Calculated properties

NaLiAu2F8 (C2/m) was studied in DFT (PBEsol) (remark: doubtful: the cell and its end members may not have kept one structure), where its energy of mixing from LiAuF4 and NaAuF4 in the C2/m structure equals 5.288 meV/atom.